Simulation summary

compound	space group	case	method	result
SnReS3Se	P3m1	-	DFT (LDA)	average DOS within approximately ±0.4 eV of the Fermi level 0.433 states/eV per atom
WTaAl2	P3m1	-	DFT-PBE	atomic volume 17 Å^3/atom
Ni4TiSiO8	F-43m	-	RPBE	hole effective mass mh* harmonically averaged over directions 1.619 m_0; largest on-site spin moment 1.522 μ_B
MgCdHg2Te4	Pmm2	[001] axis strained uniaxially by +1.5%	DFT-r2SCAN	first-shell Hg bond distance (max.) 2.857 Å; average lateral strain -0.592 %